According to PBE, Pd (space group Fm-3m) has a VRH shear modulus G of 41.51 GPa, a modulus of elasticity (Hill average) of 115.1 GPa, a stiffness matrix element C11 of 198.5 GPa, a stiffness matrix element C12 of 153.9 GPa, a stiffness matrix element C44 of 62.80 GPa and a Poisson's ratio (Hill) of 0.386. Experiment gives it a shear modulus of 50 GPa (fcc, 293 K), a Young's modulus of 121 GPa (fcc, 293 K, dynamic), a C11 of 227 GPa (cubic, single crystal, 298 K, adiabatic), a C12 of 176.04 GPa (fcc, single crystal, 300 K, adiabatic), a C44 of 71.6 GPa (fcc) and a Poisson's ratio of 0.39 (fcc).
According to PBE, InGaSb2 (space group P3m1) (remark: doubtful) has a VRH shear modulus G of 22.53 GPa, a modulus of elasticity (Hill average) of 56.81 GPa, a stiffness matrix element C11 of 71.22 GPa, a stiffness matrix element C12 of 25.99 GPa, a stiffness matrix element C13 of 18.74 GPa and a stiffness matrix element C33 of 86.76 GPa.
At the PBEsol level, chalcopyrite Ga2PAs shows a VRH shear modulus G of 48.06 GPa, a modulus of elasticity (Hill average) of 119.3 GPa, a stiffness matrix element C11 of 121.8 GPa, a stiffness matrix element C12 of 54.35 GPa, a stiffness matrix element C13 of 54.59 GPa and a stiffness matrix element C33 of 121.6 GPa.
At the PET-MAD-S 1.6 (machine-learned potential) level, AlB5P5N (space group P31m) shows a VRH shear modulus G of 133.2 GPa, a modulus of elasticity (Hill average) of 314.5 GPa, a stiffness matrix element C11 of 339.3 GPa, a stiffness matrix element C12 of 72.48 GPa, a stiffness matrix element C13 of 54.55 GPa and a stiffness matrix element C33 of 438.9 GPa.
According to PET-OMat-S (machine-learned potential), CoNiB2 (space group Amm2) has a VRH shear modulus G of 121.5 GPa, a modulus of elasticity (Hill average) of 317.7 GPa, a Poisson's ratio (Hill) of 0.308, a longitudinal sound speed in the polycrystalline material of 7.742 km/s, a v_t (polycrystal) of 4.078 km/s and a Debye temperature from elastic constants of 681.2 K.
At the SevenNet-0 (machine-learned potential) level, YFeNi3Pt (space group P-6m2) shows a VRH shear modulus G of 51.34 GPa, a modulus of elasticity (Hill average) of 138.4 GPa, a stiffness matrix element C11 of 210.3 GPa, a stiffness matrix element C12 of 111.1 GPa, a stiffness matrix element C13 of 116.9 GPa and a stiffness matrix element C33 of 270.4 GPa.
At the MACE-MPA-0 (machine-learned potential) level, CdMgZn2O4 (space group Amm2) shows a VRH shear modulus G of 26.77 GPa, a modulus of elasticity (Hill average) of 73.51 GPa, a highest Γ-point phonon frequency of the simulation cell of 548.8 cm-1, a mixing energy relative to CdZn3O4 and CdMg3O4 in the Amm2 structure of -1.750 meV atom⁻¹, a Poisson's ratio (Hill) of 0.373 and a longitudinal sound speed in the polycrystalline material of 5.197 km/s.
According to PBE, Ca2HfZrS6 (space group R3) has a VRH shear modulus G of 26.15 GPa, a modulus of elasticity (Hill average) of 69.48 GPa, a highest Γ-point phonon frequency of the simulation cell of 346.2 cm-1 and a mixing energy relative to CaZrS3 and CaHfS3 in the R32 structure of -0.199 meV atom⁻¹.
According to MACE-MPA-0 (machine-learned potential), HfTiS4 (space group Pc) has a VRH shear modulus G of 36.26 GPa, a modulus of elasticity (Hill average) of 92.06 GPa, a Poisson's ratio (Hill) of 0.269, a longitudinal sound speed in the polycrystalline material of 4.669 km/s, a v_t (polycrystal) of 2.623 km/s and a Debye temperature from elastic constants of 327.8 K.
According to SevenNet-0 (machine-learned potential), LuAsS4 (space group I41/amd) has a VRH shear modulus G of 15.76 GPa, a modulus of elasticity (Hill average) of 41.95 GPa, a stiffness matrix element C11 of 53.00 GPa, a stiffness matrix element C12 of 15.88 GPa, a stiffness matrix element C13 of 39.39 GPa and a stiffness matrix element C33 of 140.8 GPa.
According to MACE-MPA-0 (machine-learned potential), LaYNb2O8 (space group P2) has a VRH shear modulus G of 55.18 GPa, a modulus of elasticity (Hill average) of 145.8 GPa, a highest Γ-point phonon frequency of the simulation cell of 750.4 cm-1, a mixing energy relative to YNbO4 and LaNbO4 in the P2/c structure of 9.030 meV atom⁻¹, a Poisson's ratio (Hill) of 0.322 and a longitudinal sound speed in the polycrystalline material of 6.132 km/s.
According to PBEsol, NbMo2Al (space group Ama2) has a VRH shear modulus G of 113.0 GPa, a modulus of elasticity (Hill average) of 288.7 GPa and a Poisson's ratio (Hill) of 0.278.